Simulation summary

| Crystal | Space group | Case | Functional | Ionisation energy [eV] |
|---|---|---|---|---|
| Rb2BrI | P4/mmm | (110) surface, 7.1 Å film | PBE+D4 | 5.73 |